Computed values

Calculations on NiPt2Co in Cmmm (+1.5% (100) biaxial strain) with PET-OMat-S (machine-learned potential) (remark: not the ground state) yield an energy relative to the unstrained cell of 6.903 meV/atom and a mean in-plane stress, positive in tension of 5.420 GPa.
With DFT (PBEsol), we obtain for AlGaInP3 in P3m1 (-1% (10-10) biaxial strain) an energy relative to the unstrained cell of 2.223 meV/atom and a mean in-plane stress, positive in tension of -1.576 GPa.
With MEAM (force field), we obtain for LiMg7 in P-6m2 (-1.5% (0001) biaxial strain) an energy relative to the unstrained cell of 2.251 meV/atom and a mean in-plane stress, positive in tension of -1.093 GPa.
Calculations on SnTi3Y4O14 in R-3m ([1-100]–[11-20] shear strain: +3%) with DFT (r2SCAN) yield an energy relative to the unstrained cell of 3.789 meV/atom and a shear stress of 3.358 GPa.